DFT results

When the reaction OH* + aniline → NHPh* + H2O on OH-terminated a-MoO3 (4.1 OH/nm²) as a model for molybdenum native oxide (cell footprint 1.46 nm², gas pressure set to 10 Pa) is calculated with transition-state theory on rev-vdW-DF2//r²SCAN+rVV10 (remark: this method missed its lab check on sticking probabilities; an electron probably moves on adsorption; an upper limit; one patch of a glass that a learned potential made; the adsorbed molecule is an ion; with estimated vibrations), the log10 of the site-normalised net rate (s⁻¹) at 150 °C, parallel reactions not considered is -5.1, the log10 of the site-normalised net rate (s⁻¹) at 250 °C, parallel reactions not considered is -4.2, the log10 of the site-normalised net rate (s⁻¹) at 350 °C, parallel reactions not considered is -3.6 and the log10 of the site-normalised net rate (s⁻¹) at 450 °C, parallel reactions not considered is -3.2.
We ran transition-state theory on optB88-vdW//r²SCAN+rVV10 on the reaction O-H* + HfCl4 → O-HfCl3* + HCl at a full inhibitor layer of butanethiol (bound by BuSH + OH* → C4H9S* + H2O; 5.2 per nm²) on amorphous InGaZnO4 with 6.9 OH per nm² (1.16 nm² cell, gas at 10 Pa) (remark: not checked against measurements; a higher saddle may lie on the way; from a constrained structure, not a true saddle; one patch of a glass that a learned potential made; the slab has a lower form; the true top may be higher; with estimated vibrations) and found that its log10 of the site-normalised net rate (s⁻¹) at 150 °C, parallel reactions not considered is -8.5, its log10 of the site-normalised net rate (s⁻¹) at 250 °C, parallel reactions not considered is -7.2 and its log10 of the site-normalised net rate (s⁻¹) at 350 °C, parallel reactions not considered is -6.4.